r2SCAN meta-GGA gives BaCu(CO3)F2 (P63/m) a m(Cu) of 0.73 Bohr magnetons, a m(O) of 0.03 Bohr magnetons and a m(F) of 0.07 Bohr magnetons.
r2SCAN+U gives Np2O2Cl5 (#12) a m(Np) of 2.16 Bohr magnetons and a m(O) of -0.16 Bohr magnetons.
r2SCAN meta-GGA predicts that the hafnium niobium iron boride Hf2NbFe5B2 (#127) has a m(Hf) of -0.05 Bohr magnetons and a m(Nb) of -0.04 Bohr magnetons.
r2SCAN+rVV10 gives the yttrium manganese telluride YMnTe3 (#11) a m(Y) of 0.03 Bohr magnetons and a m(Mn) of 4.12 Bohr magnetons.
r2SCAN+rVV10 predicts that C12H20MnN6O8S2 (#12) has a m(Mn) of 4.21 Bohr magnetons.
r2SCAN+rVV10 gives C20H20N2NiO10 (#2) a m(Ni) of 1.67 Bohr magnetons.
r2SCAN meta-GGA gives the hafnium zirconium cobalt silicide Hf2ZrCo2Si3 (#63) a m(Zr) of 0.03 Bohr magnetons and a m(Co) of 0.71 Bohr magnetons.
r2SCAN meta-GGA gives the sodium cadmium plutonium oxide NaCd2PuO6 (#146) a m(Pu) of 1.20 Bohr magnetons.